{"compound": "Mo1 Nb1 Zr1", "space_group": "Imma", "system": "W_Mo defect, x_W = 8.33%", "method": "HSE", "density of states within about 0.4 eV of the Fermi level [states/eV per atom]": 0.908}
{"compound": "Ni3Ti-type TiPd3", "system": "Au_Ti defect (site 2 of 2), 1 out of 12", "method": "HISS", "density of states within about 0.4 eV of the Fermi level [states/eV per atom]": 0.163}
{"compound": "Al3 Ge2 Pd1 Zr3", "space_group": "P31m", "method": "HSE", "density of states within about 0.4 eV of the Fermi level [states/eV per atom]": 0.483}
{"compound": "1T-HfTe2", "system": "Ir_Hf defect, 1 out of 9", "method": "r2SCAN+rVV10", "density of states within about 0.4 eV of the Fermi level [states/eV per atom]": 0.214}